Q: What does r2SCAN+D3(BJ) give for trigonal NbMo2S3Se3 (P3m1)?
A: The unit-cell parameter a is 3.292 Å, the lattice constant c is 18.61 Å, the theoretical density is 5.873 g/cc, the ⟨dNN⟩ is 2.466 Å, the shortest Nb nearest-neighbour distance is 2.446 Å and the distance from niobium to the furthest atom in its first coordination sphere is 2.574 Å.

Task: estimate the PBE+rVV10L result for an atomically thin sheet of Bi3SbSe2Te4 (+1.5% biaxial strain in its plane) (remark: doubtful).
Answer: VBM depth below vacuum 5.76 eV

Q: What does DFT (PBE) give for C40 vanadium disilicide (P6422) (-3% uniaxial strain along [11-20])?
A: The computed energy band gap is 0.00 eV.
When unstrained VSi2 (P6222) is measured, the band gap is 0 eV (a metal, no gap).

Task: estimate the optB86b-vdW result for tetragonal SrCaNb2O6 (P4/mmm) (remark: doubtful: it includes the strain energy of another functional's geometry).
Answer: enthalpy of formation -2.94 eV per atom